DFT results

| Formula | Case | Theory | Remark | Lowest stable charge [e] |
|---|---|---|---|---|
| sinoite (disilicon dinitride oxide) | Au interstitial (Au_i) | DD-RSH-CAM | a lower state may be missing; the carriers may be the host's own; a further charge may be stable; this method missed its lab check | -1 |